DFT results

fluorine interstitial (F_i) in low-density amorphous InGaZnO₄, density 5.53 g/cc, site where it relaxes to a fluoride ion in the -1 charge state, F coordinated to Zn (2.00 Å) and In (2.06 Å), Fermi level at the CBM, relative to ½F₂ / HSE06 (relaxed in HSE06) (remark: a learned potential made the glass; not checked against measurements; one site in one model) / charged-state formation energy (q = -1): -3.92 eV
interstitial H in amorphous Sn-Zn oxide (Sn:Zn = 1:2), mean over sites, Fermi level at the conduction band minimum, against ½H2 / DD-PBE0 (remark: a learned potential made the glass; not checked against measurements; some of its traps are shallow in r2SCAN, and may ionise in a larger cell) / charged-state formation energy (q = -1): -0.03 eV / defect formation energy for q = -1, with only the hydride counted at q = -1: 0.64 eV
Cl on O's site in amorphous In-Ga-Zn oxide (In:Ga:Zn = 1:1:4), at an O site originally bonded to Zn at 1.91 Å, Zn at 1.92 Å, In at 2.08 Å, Fermi level at the conduction band minimum, against ½Cl2 and ½O2 / DFT-HSE06 (remark: a learned potential made the glass; not checked against measurements; one site in one model; includes a lasting rearrangement of the glass) / charged-state formation energy (q = +1): 0.50 eV
SiH₃SiH₂ on O/Ru(101̄5) at an O precoverage of 8.9 atoms/nm², periodic surface cell of 1.35 square nanometres / optB88-vdW//rev-vdW-DF2 (remark: the same calculation in rev-vdW-DF2 missed its lab check on clean surfaces; the layer rearranges into a higher form than its reference, and a lower one may exist; an adsorbate has partly split; an adsorbed state may be short-lived; the search may have missed a lower arrangement of the layer) / formation energy referenced to gas-phase SiH₄ and H₂: -1.81 eV / change in adsorption energy relative to the clean surface (positive = weaker binding): 1.92 eV